DFT results

[r2SCAN+SOC] SnFe3Ge2 (space group P6/mmm), -1.5% uniaxial strain along [11-20]: net moment = 1.1 μB/atom
[PBEsol] Sc2S3 (space group P21/m): energy of formation = -1.9 eV/atom; vs experiment: Sc2S3 (Fddd): formation enthalpy = -1171.5 kJ/mol, or -2.4284 eV/atom (298 K)
[PBEsol] LiSrSb (space group P4/nmm) (remark: without LO-TO splitting): top optical phonon = 361 cm-1
[MACE-MPA-0 (machine-learned potential)] CdGa4Bi4Se (space group R3m): energy of formation = -0.1 eV/atom
[PBEsol] wolframite indium tantalate: lowest optical phonon at the zone centre (negative if imaginary) = 105.1 cm⁻¹
[PET-OMat-S (machine-learned potential)] ZnNi2Si2 (space group I4/mmm) (remark: doubtful: the cell is unstable against strain in DFT): elastic constant C11 = 100.7 GPa, elastic constant C12 = 119.9 GPa, elastic constant C13 = 133.9 GPa, elastic constant C33 = 198.9 GPa, elastic constant C44 = -13.95 GPa
[r2SCAN+rVV10] ordered Sc₀.₂In₀.₈N (space group I4̄m2): volume = 15 Å³/atom
[HSE06] SnPbSeTe (space group Pmm2): theoretical smallest direct gap = 0.636 eV